DFT results

## O solute at the Σ5 (310)[001] STGB in bcc W, solute coverage 1.26 atoms/nm²
PBEsol results
remark: the same calculation in r2SCAN missed its lab check
lowest segregation energy E_seg,min with respect to the most stable solute site in bulk W (negative if bound): -2.66 eV